Computed values

Calculations on C15 EuPt2 with r²SCAN yield a modulus of the Eu atomic spin moment with SO coupling of 6.75 μ_B and a net μ_spin (SOC) of 6.89 μB per formula unit. Calculations on NaAm(CO3)2 (space group Pmc21, #26) with r²SCAN yield a modulus of the Am atomic spin moment with SO coupling of 5.39 μ_B. Calculations on Ti2NiSb2 (space group P63/mmc, #194) with r²SCAN yield a modulus of the Ti atomic spin moment with SO coupling of 0.47 μ_B. With r2SCAN+U+rVV10, we obtain for CsMnI2Cl (space group P4/mmm, #123) a modulus of the Mn atomic spin moment with SO coupling of 4.43 μ_B.